DFT results

compound  space group  case  functional  remark  result
Al3Ti  I4/mmm  randomly placed Ti atoms on Al sites, D022 structure, 6.2 per 100 lattice sites, or 8% of the Al sites, begun with parallel moments  PBEsol  relaxed without spin  smallest nearest-neighbour separation between titanium atoms 2.68 Å; smallest separation between any titanium atom and its nearest aluminum neighbour 2.65 Å; smallest nearest-neighbour separation between aluminum atoms 2.68 Å
copper (Cu)  Fm3̄m  random substitution of copper by titanium, 2.9 per 100 lattice sites  PBEsol  -  smallest nearest-neighbour separation between titanium atoms 2.66 Å; smallest separation between any titanium atom and its nearest copper neighbour 2.50 Å; smallest nearest-neighbour separation between copper atoms 2.47 Å